CaIrNiSi2 in I-4m2
functional: vdW-DF2
remark: without LO-TO splitting
maximum zone-center phonon frequency (no LO-TO splitting): 354 cm-1